- Be6 Cs1 P15 Si9 (C2/m): r2SCAN+rVV10 theoretical density 2.67 g cm⁻³, decomposition energy (negative if stable) 13 meV per atom, E_coh 4.32 eV/atom
- SnGeSi2H4 (Pm): r²SCAN theoretical density 2.70 g cm⁻³, decomposition energy (negative if stable) 138 meV per atom, E_coh 3.09 eV/atom
- Ce2 Hf1 N3 (P-3m1): r²SCAN theoretical density 9.66 g cm⁻³, decomposition energy (negative if stable) 30 meV per atom, E_coh 6.56 eV/atom, DOS at the Fermi level 0.46 per eV per atom
- Al4 Ge3 O12 (I222): r²SCAN theoretical density 4.65 g cm⁻³, decomposition energy (negative if stable) 48 meV per atom, E_coh 5.73 eV/atom
- KNa2In(PO4)2 (P-3): r2SCAN+rVV10 theoretical density 3.62 g cm⁻³, decomposition energy (negative if stable) 17 meV per atom, E_coh 4.95 eV/atom
- Fe1 Ni2 (Pmma): r²SCAN theoretical density 8.75 g cm⁻³, decomposition energy (negative if stable) 7 meV per atom, E_coh 4.77 eV/atom, DOS at the Fermi level 0.53 per eV per atom; vs experiment: Fe1 Ni2 (awaruite, Pm-3m): density 8.1 g/cm³ (natural mineral, specific gravity, minor Co, S and SiO2)
- Pd2FeGa (I4/mmm): r²SCAN theoretical density 9.94 g cm⁻³, decomposition energy (negative if stable) 112 meV per atom, E_coh 4.30 eV/atom, DOS at the Fermi level 0.52 per eV per atom
- Sc1 Te2 (P-3m1): vdW-DF-cx theoretical density 5.80 g cm⁻³, decomposition energy (negative if stable) 122 meV per atom, DOS at the Fermi level 0.63 per eV per atom
- SrO2 (I4/mmm): r²SCAN theoretical density 4.76 g cm⁻³, E_coh 4.58 eV/atom; vs experiment: density 4.78 g/cm³ (tetragonal, 298 K)
- Hf2 N2 Sb1 (C2/m): r²SCAN theoretical density 8.74 g cm⁻³, decomposition energy (negative if stable) 102 meV per atom, E_coh 6.40 eV/atom, DOS at the Fermi level 0.16 per eV per atom
- Ge1 Nb2 Te4 (P-1): r2SCAN+rVV10 theoretical density 6.90 g cm⁻³, decomposition energy (negative if stable) -27 meV per atom, E_coh 4.50 eV/atom
- Ga2 Mg1 Se3 Te1 (P1): r2SCAN+rVV10 theoretical density 4.68 g cm⁻³, decomposition energy (negative if stable) 23 meV per atom, E_coh 3.47 eV/atom